CeFe2Si2 (I4/mmm): calculated and measured properties

### Lattice constant a
| source | value | notes |
|---|---|---|
| expt. | 3.991 Å | CeAl2Ga2 type, X-ray diffraction |
| PBEsol | 3.965 Å | calculated |
| LDA | 3.945 Å | calculated |

### Lattice constant c
| source | value | notes |
|---|---|---|
| expt. | 9.881 Å | CeAl2Ga2 type, X-ray diffraction |
| PBEsol | 9.404 Å | calculated |
| LDA | 9.335 Å | calculated |